Computed values

## SnSiGe2 (R3m), +2.4% uniaxial strain along [0001]
DFT (LDA) results
density of states N(E) averaged over approximately EF ± 0.2 eV: 0.082 states/eV per atom

## Mn5Ge2Si (Pbam)
DFT (PBE) results
magnetic moment per atom: 1.24 Bohr magnetons per atom